Simulation summary

* ordered CdBr0.25Cl1.75 in Pm, #6: HSE06+D3(BJ) B0 24 GPa
* CdAl4As4S in R3m: DFT-PBEsol B0 70 GPa
* Ga2Al2N3As in Cmm2, #35: PET-OMAD-S (machine-learned potential) B0 140 GPa
* Co3RhFe2Ga2 in Fmmm: DFT-HSE06 B0 154 GPa
* Zr2N in R-3m, #166: DFT-PBEsol B0 156 GPa
* HfTi4Mn in C2/m, #12: MACE-MPA-0 (machine-learned potential) B0 140 GPa
* MoAs2 in C2/m, #12: DFT-r2SCAN B0 150 GPa
* ordered In0.5Ga0.5P0.75Sb0.25 in Cmm2, #35: DFT-PBEsol B0 65 GPa